CoCp2 adsorbed on hydroxylated bixbyite In2O3(111), with 3.4 bridging OH per nm², coverage 0.56 per nm², intact by r²SCAN+rVV10 (remark: the gap nearly closes, so it's sensitive to the cell and method) → nearest nonbonded approach of adsorbate C to surface In 3.02 Å, maximum adsorption-induced Co–C bond length change -0.087 Å, largest Δr(C–C) upon adsorption 0.028 Å
a-SiO2/a-InGaZnO4 stack, O atom (bonded to 1 N at 1.37 Å and 2 Ga at 2.00 to 2.03 Å; bonded to the added N; 2.6 Å into the amorphous InGaZnO4 from the interface) at an O vacancy with 2 N in place of 2 O beside it (charge +5; spin moment 1 μB; 1.4 Å into the amorphous InGaZnO4 from the interface) in a stack by HSE06 ΔSCF (remark: atoms' shifts narrowly missed their lab check; one small model of the interface; the mean of any spin-split line; includes a wider rearrangement of the stack; an unsure alignment; atoms move off their sites; the defect has rebonded away from its first site) → O 1s CLS vs. mean BE inside defect-free a-InGaZnO4 3.50 eV
the aqueous cleavage of the Mo-O bond of MoO2(OH)-OMoO2OH (a cluster model of MoO3) by HF, 4 further explicit waters, etchant at 1 mol/L, a path on which the metal first binds the new group by ωB97M-V/SMD//B3LYP-D4 (remark: this method missed its lab check; the metal has fewer neighbors than in many solids, so may react far more easily than its film; the metal may hold too few waters; ωB97M-V's barriers on metals are below measured ones; forms with a further bridge, which can be much lower, were left out) → Gibbs free energy barrier at 25 °C (largest rise from the reactants or any preceding minimum) 55.1 kJ mol⁻¹, log10 of the pseudo-first-order Eyring rate constant per bond in s⁻¹ at 25 °C and 1 mol/L etchant 3.1
encounter complex in the gas-phase protolytic reaction of Ti(CH3)Cl3 with H2O2 yielding Ti(CH3)(OOH)Cl2 and HCl, singlet by ωB97X-D3(BJ) → H-Cl bond distance (bond that forms during the reaction) 2.26 Å, Mayer bond index of the H-Cl bond that the reaction creates 0.09
Ti(CH3)2Cp2 adsorbed on Si-terminated C54-TiSi2(111) precovered with 8.8 Cl per nm², 1.82 nm² cell by r²SCAN+rVV10//rev-vdW-DF2 (remark: the same calculation in rev-vdW-DF2 missed its lab check on clean surfaces; the surface itself rearranges; the layer rearranges into a lower form than its reference; may include a further rebuilding of the surface) → chemisorption or physisorption energy (negative if bound) -0.86 eV
Ge(110) with a single hydrogen atom chemisorbed on each first-layer germanium atom, etch step F2(g) → F (on the site's neighbour Ge) + F (on the site's own Ge), with the surface's Ge-Ge (the named bond) parted (the first reaction of F2 near the Ge-Ge chain bond of (*Ge)(*GeH)2GeF), 1.36 nm² cell by HSE06-D3(BJ)//r²SCAN+rVV10 (remark: its k-points omit Γ, so the gap may be too wide) → calculated pre-reaction bandgap of the thin slab with surface states 2.47 eV, vacuum-aligned HOMO level of the starting slab -5.35 eV, pre-reaction lowest unoccupied energy level of the slab with respect to vacuum -2.88 eV, calculated post-reaction thin-slab bandgap (products adsorbed, surface states included) 2.41 eV
a-InGaO (In:Ga = 1:5), O atom (bonded to 1 In and 2 Ga; 3.18 Å from the defect) at interstitial H (charge -1; as H on metal; nearest metals Ga at 1.6 Å, Ga at 2.3 Å, Ga at 2.4 Å, Ga at 2.8 Å and Ga at 3.0 Å) by DFT-r2SCAN (remark: such values missed their lab check; a learned potential made the glass; usually not the lowest form at this charge) → nuclear quadrupole coupling constant C_Q of ¹⁷O 4.61 MHz, electric-field-gradient (EFG) asymmetry η 0.06
monoclinic hafnium oxide, Zr–O defect pair (Zr_Hf–O_i), charge +1, spin 1/2, about C1 symmetry, nucleus: Zr with 8 O at 2.10 to 2.29 Å, part of the defect, 2.18 Å from the atom with the most spin by DFT-HSE06 (remark: this charge is never the stable one; the isotropic part is numerically unsure by about 3 MHz; the isotropic part lacks core polarization) → A(⁹¹Zr) principal value (smallest in magnitude) 8.96 MHz, A(⁹¹Zr) principal value (middle in magnitude) 9.66 MHz, zirconium-91 principal hyperfine coupling (largest in magnitude) 10.0 MHz
rutile TiO2 in P42/mnm, Rh on Ti's site, net spin 1 μB at charge 0 and 0 μB at charge -1 by HISS (remark: depends on the cell's size; such values missed their lab check) → vertical photoluminescence energy for electron capture at charge 0 1.83 eV, vertical photoionisation energy for electron release from charge state -1 3.39 eV
oxidative reaction of CH3C(O)OOH with the Ge–Ge linkage of GeH(GeH3)2–GeH3 (a molecular model of germanium) in aqueous medium, 3 further explicit waters, etchant at 1 mol/L, one-step oxidation by r²SCAN-D4/SMD//B3LYP-D4 (remark: this method missed its lab check) → Gibbs free energy of activation from the separated reactants, 2 × Ge–O formed, Ge–Ge and O–O broken, H transferred, T = 25 °C 89.4 kJ mol⁻¹
vacant O site near the interface of Al-doped HfO2/SiO2 on Si(001), 0.8 Å into the amorphous SiO2 from interface 2, the first interface of SiO2 with HfO2, total charge 0, reaction: Si-Si + H2 → Si-H + H-Si by r²SCAN+rVV10 (remark: one path at one site in one model; may include a change elsewhere in the stack; not checked against measurements) → E_IS relative to neutral site + H2(g) 0.03 eV, transition-state energy relative to the isolated neutral site and gas-phase H2 2.66 eV, E_FS − E(site⁰) − E(H2, gas) -0.23 eV
gaseous SiF2(NMe2), name: (dimethylamido)difluorosilicon by binary-encounter-Bethe (BEB) theory on G0W0 levels//ωB97X-D3(BJ) (remark: not checked against measurements) → electron-impact total ionization cross section (TICS) at 70 eV 12.7 Å², electron-impact total ionization cross section (TICS) at 100 eV 12.8 Å², electron-impact total ionization cross section (TICS) at 200 eV 10.6 Å², electron-impact total ionization cross section (TICS) at 500 eV 6.50 Å², electron-impact total ionization cross section (TICS) at 1000 eV 4.01 Å²
zinc-blende InP in F-43m, Pd on In's site, net spin 2 μB at charge +1 and 3 μB at charge 0 by DD-r²SCAN (remark: the same atoms are lower as another defect; the spin is unsure; such values missed their lab check) → emission FWHM at 0 K for electron capture in charge state +1 0.12 eV
cleavage of SiH2I2* into SiH2I* + I* on a NbSi2(10-12) slab terminated by Si and pre-covered by 7.8 CH3 per nm², 1.53 nm² cell by harmonic transition-state theory on RPBE//rev-vdW-DF2 (remark: the surface itself rearranges; an adsorbed state may be short-lived; the saddle has no imaginary mode on a rigid slab; the layer rearranges into a higher form than its reference, and a lower one may exist; may include a further rebuilding of the surface; an earlier saddle may be higher) → base-10 logarithm of the per-site reverse rate constant in s⁻¹ at 300 °C and unit coverages -4.4
amorphous In-Zn oxide (In:Zn = 5:1), O atom (bonded to 2 In and 1 Zn; 3.15 Å from the defect) at an O vacancy holding one H (charge +1; as H on metal; the missing O was bonded to 4 In; nearest metals In at 2.0 Å, In at 2.4 Å, In at 2.4 Å, In at 2.9 Å and In at 3.4 Å) by LAK on r²SCAN geometries (remark: such values missed their lab check; a learned potential made the glass) → nuclear quadrupole coupling constant C_Q of ¹⁷O 4.94 MHz
the aqueous cleavage of the Si-O bond of Si(OH)2F-OSi(OH)3 (a cluster model of SiO2) by HF, 6 further explicit waters, etchant at 1 mol/L, associative path by LC-ωPBE-D3(BJ)/SMD//B3LYP-D4 (remark: this method missed its lab check; the change with temperature is unreliable) → log10 of the pseudo-first-order Eyring rate constant per bond in s⁻¹ at 80 °C and 1 mol/L etchant 5.0